Calculated properties

At the BEEF-vdW level, TiNbSe2Te2 (space group P3m1, No. 156) (lattice parameters set to HfNbSe2Te2 values) shows a density of states within about 0.2 eV of the Fermi level of 0.653 states/eV per atom.
According to PBEsol, intermetallic TiRh2Al5 (space group Cm, No. 8) (-1.6% [001] uniaxial strain) has a density of states within about 0.2 eV of the Fermi level of 0.517 states/eV per atom, an energy relative to the unstrained cell of 1.862 meV/atom and a uniaxial stress, positive in tension of -2.584 GPa.